Computed values

We ran r2SCAN-D4/SMD//B3LYP-D4 on the aqueous cleavage of the Si-Si bond of SiF2-Si on an edge of a ten-atom cage cut from silicon and capped with H, as on a (100) face (a cluster model of silicon) by acid hydrolysis with H3O⁺ (associative pathway, 3 additional explicit waters, etchant concentration 1 mol/L) (remark: this method missed its lab check; no saddle was found, so a constrained structure stands in for it; probably too high, as the hydronium must stay beside the bond) and found that its free energy of the Si–O bond-forming transition state TS1 relative to the isolated reactants at 25 °C is 74.1 kJ/mol and its Gibbs energy of the third transition state relative to the separated reactants, Si-Si breaks, 25 °C is 133.7 kJ/mol.
We ran LAK with a full core hole on r2SCAN geometries on an O atom (neighbours Zn at 1.88 Å (which has 4 O), Zn at 1.89 Å (3 O), Zn at 1.91 Å (4 O); 3.21 Å from the defect) at an O vacancy (charge 0; the missing O was bonded to 1 Ga and 3 Zn; nearest metals Zn at 1.6 Å, Zn at 1.7 Å, Ga at 1.8 Å, Zn at 2.3 Å and Zn at 3.5 Å) in a-Ga-Zn-O (cation ratio Ga:Zn = 1:2) (remark: such values missed their lab check; a learned potential made the glass) and found that its ΔE_onset (O K-edge XAS, relative to the same atom without the defect) is -0.13 eV and its O K-edge absorption centroid shift relative to the same atom without the defect is 0.17 eV.